crystal  case  theory  remark  result
CH3C* → CH3* + C* on Al-terminated θ-CuAl2(001)  -  optB88-vdW//rev-vdW-DF2  not checked against measurements  reaction energy (each species adsorbed separately) 0.55 eV
loss of one H atom from adsorbed CH3CH2CH2CH3 to the Ru(10-15) surface, leaving CH3CH2CH2CH2* and H*  -  RPBE//rev-vdW-DF2  not checked against measurements  reaction energy (each species adsorbed separately) -0.18 eV
amorphous Si3N4 surface with 4.3 NH2 nm⁻² and 4.3 NH nm⁻²  reaction N-H* + PH2(tBu) → N-PH(tBu)* + H2 (PH2(tBu) = (tert-butyl)phosphine), 1.16 nm² cell  optB88-vdW//r²SCAN+rVV10  not checked against measurements; its edge-sharing tetrahedra may be unusually reactive; one patch of a glass that a learned potential made; the slab has a lower form  reaction energy (from the separated reactants to the adsorbed products) -0.32 eV; reaction energy (from the separated reactants to the separated products) -0.21 eV; desorption energy of the gaseous product 0.11 eV
splitting of surface-bound SiN into adsorbed nitrogen and silicon atoms on Rh(111)  -  optB88-vdW//rev-vdW-DF2  not checked against measurements  reaction energy (each species adsorbed separately) -0.49 eV
dissociation of BHN(C(CH3)(NCH3))(CH3)* into Me-amd* and BH* on Ir(111)  Me-amd: N,N'-dimethylacetamidinate  optB88-vdW//rev-vdW-DF2  not checked against measurements  reaction energy (each species adsorbed separately) -0.13 eV
amorphous SiO2 with 4.1×10¹⁴ OH/cm²  reaction MoF6 → MoF5* + F* at a full inhibitor layer of acetic acid (bound by AcOH + OH* → C2H3O2* + H2O; 3.4 per nm²), 1.45 nm² cell  HSE06-D3(BJ)//r²SCAN+rVV10  not checked against measurements; one patch of a glass that a learned potential made; the slab has a lower form  reaction energy (from the separated reactants to the adsorbed products) -0.12 eV
the reaction CH2NC* → CH2* + CN* on Cu(111)  -  rev-vdW-DF2  not checked against measurements  reaction energy (each species adsorbed separately) 0.34 eV
SiHOC(CH3)(CHC(CH3)(O))* → SiOC(CH3)(CHC(CH3)(O))* + H* on Mo(110)  -  RPBE//rev-vdW-DF2  not checked against measurements  reaction energy (each species adsorbed separately) 0.01 eV
2×1-reconstructed Si(001), otherwise H-terminated  reaction BCl3(g) → BCl2* + Cl* (dissociative adsorption; BCl2 goes to the Ge atom and Cl to the Si atom) at neighbouring atoms of two dimers in one row (bare Si and bare Ge), 2.36 nm² cell  HSE06-D3(BJ)//r²SCAN+rVV10  not checked against measurements  reaction energy (from the separated reactants to the product) -2.44 eV
hydrogen transfer from adsorbed CH2NH to the Si-terminated TiSi(210) surface (b < c < a setting) to form adsorbed CHNH  -  optB88-vdW//rev-vdW-DF2  not checked against measurements  reaction energy (each species adsorbed separately) 0.10 eV
surface step MoO2Br2* + Si* ⟶ MoO2Br* + SiBr* on tetragonal MoSi2(112) terminated by Si  -  rev-vdW-DF2  this method puts whole depositions too far uphill; the surface itself rearranges  reaction energy (each species adsorbed separately) -0.50 eV
CoSi(100) surface reaction H2O(ad) + O(ad) → 2 OH(ad) (Co/Si termination)  -  r²SCAN+rVV10//rev-vdW-DF2  not checked against measurements; the energy of spin polarization is rev-vdW-DF2's; the slab's lower magnetic state isn't used  reaction energy (each species adsorbed separately) -0.67 eV